DFT results

According to r2SCAN meta-GGA, HfTa5C6 (C2/m) has a shear modulus of elasticity of 227 GPa, a Young's modulus E of 551 GPa, a lateral contraction ratio ν of 0.22, a crystal density of 14.2 g/cc, a modulus of hydrostatic compression of 324 GPa and a universal anisotropy index (5G_V/GR + KV/KR − 6) of 0.20.
At the r²SCAN+rVV10 level, Ca4AsSe2Cl (I4/mmm) shows an effective mass of electrons of 0.41 m_e.
According to r2SCAN meta-GGA, AcPd2F8 (Immm) has a DOS(EF) (with SOC) of 0.17 per eV per atom.
At the r2SCAN meta-GGA level, NbCr (Pm-3m) shows a heat of formation of 0.17 eV atom⁻¹.
At the r2SCAN meta-GGA level, TiRhPdCu (Pmmm) shows a Re(ε) at 633 nm of 17 and an absorptive part ε2 of the complex permittivity for 633 nm light of 59.
At the r2SCAN meta-GGA level, Fe4RuIr3 (I4/mmm) shows a computed SOC-corrected band gap of 0.00 eV.
At the r2SCAN meta-GGA level, La4ZnGa2 (R-3m) shows a shear modulus of elasticity of 16.3 GPa, a Young's modulus E of 43.5 GPa, a lateral contraction ratio ν of 0.33, a crystal density of 6.14 g/cc, a modulus of hydrostatic compression of 43.3 GPa and a universal anisotropy index (5G_V/GR + KV/KR − 6) of 0.69.
At the r2SCAN meta-GGA level, Y2ScRuGa3Ge2 (Amm2) shows a shear modulus of elasticity of 63.6 GPa, a Young's modulus E of 157 GPa, a lateral contraction ratio ν of 0.23, a crystal density of 6.61 g/cc, a modulus of hydrostatic compression of 96.2 GPa and a universal anisotropy index (5G_V/GR + KV/KR − 6) of 0.33.
According to r²SCAN+rVV10 shifted to the HSE06 gap, Tl2MnNp2Se6 (C2/m) has a n∞ of 2.73, an ion-clamped dielectric constant of 7.48, a RI at 589 nm of 3.09, an optical birefringence (λ → ∞) of 0.096, a birefringence at 589 nm of 0.287 and a direct optical absorption onset E_onset at 1 μm⁻¹ of 1.70 eV.
At the r²SCAN+rVV10 level, Nb2NiTe2Se4 (C2/m) shows a number of electrons in occupied 3d states per Ni atom of 8.8, a nickel 3d band centre (filled states only, Fermi level at zero) of -1.86 eV, a number of electrons in occupied 4d states per Nb atom of 4.1, a number of electrons in occupied 5s states per Te atom of 1.8, a tellurium 5s band centre (filled states only, Fermi level at zero) of -11.35 eV and a number of electrons in occupied 5p states per Te atom of 4.1.
At the r²SCAN+rVV10 shifted to the HSE06 gap level, C13H15N3O2 (P21/m) shows a n∞ of 1.74, an ion-clamped dielectric constant of 3.02, a RI at 589 nm of 1.78, an optical birefringence (λ → ∞) of 0.285, a birefringence at 589 nm of 0.322 and a direct optical absorption onset E_onset at 1 μm⁻¹ of 4.20 eV.
According to r2SCAN meta-GGA, ScNpO4 (Cmmm) has an effective mass of electrons of 27.00 m_e.
At the r2SCAN meta-GGA level, face-centered cubic gold shows a reflectance at 450 nm of 42 %, a reflectance at 550 nm of 47 %, a reflectance at 633 nm of 92 % and a reflectance at 650 nm of 94 %.
According to r²SCAN+rVV10, Ca3RhBi2 (Pnma) has a heat of formation of -0.84 eV atom⁻¹.
At the r2SCAN meta-GGA level, Cr2MnZnN (Amm2) shows a stiffness matrix element C44 of 107 GPa, a stiffness matrix element C55 of 85.1 GPa and a stiffness matrix element C66 of 72.6 GPa.
At the HSE06 hybrid DFT level, MgGe2O5 (C2/c) shows a computed min. direct gap of 4.43 eV and a computed SOC-corrected band gap of 4.43 eV.
At the r²SCAN+U level, AgMoF6 (P-1) shows a mean Ag Bader volume of 19.9 Å3, a mean Mo Bader volume of 9.0 Å3 and a mean F Bader volume of 15.6 Å3.
According to r²SCAN+U, vanadium(II) phosphate (V3(PO4)2) (P21/c) has an effective mass of electrons at an angle of 5° to the normal of the ab plane of 0.69 m_e, an electron effective mass along a direction 5° from [100] of 0.88 m_e and a me*[010] of 0.98 m_e.
According to r²SCAN shifted to the HSE06 gap, Sr2OClF (C2/m) has a n∞ of 1.64, an ion-clamped dielectric constant of 2.70, a RI at 589 nm of 1.67, an optical birefringence (λ → ∞) of 0.045, a birefringence at 589 nm of 0.046 and an Abbe's number of 44.
At the r²SCAN+rVV10 shifted to the HSE06 gap level, Sc2Se3 (P21/m) shows a n∞ of 2.79, an ion-clamped dielectric constant of 7.79, a RI at 589 nm of 3.24, an optical birefringence (λ → ∞) of 0.159, a birefringence at 589 nm of 0.291 and a direct optical absorption onset E_onset at 1 μm⁻¹ of 2.12 eV.
According to r2SCAN meta-GGA, CrMn6Ge6 (P6/mmm) has a ratio of absorption cross-section to particle volume for a small sphere suspended in water at wavelengths of 400 to 700 nm of 13 μm²/μm³ and a ratio of absorption cross-section to particle volume for a small sphere suspended in water at wavelengths of 700 to 1350 nm of 4.9 μm²/μm³.
According to r²SCAN+U, BaMn2(PO4)2 (C2) has a distance to the convex hull of 8 meV atom⁻¹ and a crystal density of 3.66 g/cc.
According to r²SCAN+rVV10, Cs4Hg3Cl10 (I4/mmm) has a mean atoms-in-molecules (AIM) charge on Cs of 0.88 e, a mean atoms-in-molecules (AIM) charge on Hg of 0.95 e and a mean atoms-in-molecules (AIM) charge on Cl of -0.64 e.
At the r2SCAN meta-GGA level, LaMgAg2 (R-3m) shows a dNN(Mg–Ag) of 2.89 angstrom and a dNN(La–Ag) of 3.09 angstrom.
According to r2SCAN meta-GGA, Sr2Cu2In (C2/c) has a mean atoms-in-molecules (AIM) charge on Sr of 1.27 e, a mean atoms-in-molecules (AIM) charge on Cu of -0.81 e and a mean atoms-in-molecules (AIM) charge on In of -0.92 e.
At the r²SCAN+U level, LiPbVCl6 (P312) shows a me* in the ab plane of 22 m_e.
According to r2SCAN meta-GGA, La2VZnN (P4/mmm) has a magnetic moment per atom of 0.00 μB/atom.
At the r2SCAN meta-GGA level, ZrFeNiAl (F-43m) shows a Zr 4d contribution to N(EF) in states per eV per Zr atom of 0.42, a Fe 3d contribution to N(EF) in states per eV per Fe atom of 0.83, a Ni 3d contribution to N(EF) in states per eV per Ni atom of 0.44 and an Al 3p contribution to N(EF) in states per eV per Al atom of 0.27.
According to r2SCAN meta-GGA, NaBaIr (R-3m) has a heat of formation of -0.19 eV atom⁻¹.
At the r2SCAN meta-GGA level, NaRu2P2 (I4/mmm) shows a mean Na Bader volume of 8.1 Å3, a mean Ru Bader volume of 17.5 Å3 and a mean P Bader volume of 17.1 Å3.
At the r2SCAN meta-GGA level, Sc4MgPdAl2 (R-3m) shows an absorptive part ε2 of the interband dielectric function averaged from 800 to 2500 nm of 30.
At the r2SCAN meta-GGA level, Ti2Al (Cmcm) shows a magnetic moment per atom of 0.00 μB/atom.